Within MACE-MPA-0 (machine-learned potential), PdAu2Zn2 (R-3m, rhombohedral) ((0001)-plane biaxial strain: -0.5%) is found to have an E_strain of 0.487 meV/atom and an average in-plane normal stress (+ tensile, − compressive) of -0.964 GPa.

magnesium telluride (R-3m, rhombohedral) ((0001)-plane biaxial strain: -0.5%) was studied in r²SCAN+D3(BJ), where its E_strain equals 0.442 meV/atom and its average in-plane normal stress (+ tensile, − compressive) equals -0.433 GPa.

CsK2RbAu2P2 (Pm, monoclinic) ((001)-plane biaxial strain: -1%) was studied in DFT (PBEsol), where its E_strain equals 0.412 meV/atom and its average in-plane normal stress (+ tensile, − compressive) equals -0.224 GPa.

Within Stillinger-Weber (force field), Cd3Hg2Se5 (I-4m2, tetragonal) (+2% [100] uniaxial strain, lateral dimensions fixed) is found to have an E_strain of 3.058 meV/atom and an axial stress under uniaxial loading (tensile positive) of 1.737 GPa.

magnesium metasilicate (C2/m, monoclinic) ((001)-plane biaxial strain: +1.6%) was studied in r2SCAN meta-GGA, where its E_strain equals 4.586 meV/atom and its average in-plane normal stress (+ tensile, − compressive) equals 4.865 GPa.

Within SevenNet-l3i5 (machine-learned potential), BeZn3Se4 (Pm) (+2.4% biaxial strain in the (010) plane, other dimensions held) is found to have an E_strain of 10.81 meV/atom and an average in-plane normal stress (+ tensile, − compressive) of 3.100 GPa.

Within SCAN+rVV10, orthorhombic tridymite (silicon(IV) oxide) (C2221, orthorhombic) ([100] axis strained uniaxially by +0.8%) is found to have an E_strain of 0.061 meV/atom and an axial stress under uniaxial loading (tensile positive) of 0.586 GPa.

CdHgSe2 (Cm, monoclinic) ((001)-plane biaxial strain: +1.5%) was studied in N12, where its E_strain equals 2.016 meV/atom and its average in-plane normal stress (+ tensile, − compressive) equals 0.844 GPa.

Cd3Zn3S2Se4 (P3m1, trigonal) ([1-100] axis strained uniaxially by +0.8%) was studied in r²SCAN+D3(BJ)-ATM, where its E_strain equals 0.278 meV/atom and its axial stress under uniaxial loading (tensile positive) equals 0.460 GPa.

Ba2La4SO7 (R3m, rhombohedral) ((0001)-plane biaxial strain: +3%) was studied in r2SCAN meta-GGA, where its E_strain equals 17.43 meV/atom and its average in-plane normal stress (+ tensile, − compressive) equals 4.167 GPa.

Within DFT (PBEsol), wurtzite boron monoarsenide ((10-10)-plane biaxial strain: +1%) is found to have an E_strain of 3.020 meV/atom and an average in-plane normal stress (+ tensile, − compressive) of 3.550 GPa.

Within HSE06 hybrid DFT, Mg2Pb3 (R-3m, rhombohedral) (applied [0001]–[11-20] shear of +3.6%) is found to have an E_strain of -3.268 meV/atom and a shear stress of -0.596 GPa.